Computed values

| Crystal | Symmetry | Case | Theory | Surface energy [J/m²] |
|---|---|---|---|---|
| wurtzite-derived zinc titanium nitride(120) slab | - | - | r2SCAN+rVV10 | 1.97 |
| cubic Zn4Cu3Ni9N4(100) slab | Pm-3m | spin-unpolarized | DFT-r2SCAN | 1.35 |
| Ac3Mg3Ni2Zn | P-62m | (11-20) surface, no spin | DFT-PBEsol | 0.89 |
| tetragonal PbSiO4(312) slab | I41/amd | - | DFT-r2SCAN | 0.80 |